When Ba₂Sb₂As (space group Immm, orthorhombic) is calculated with r²SCAN+rVV10, the daylight transmittance of a 10 nm film is 30 %. When YGeSe (space group I4/mmm, tetragonal) is calculated with r2SCAN, the daylight transmittance of a 10 nm film is 49 %.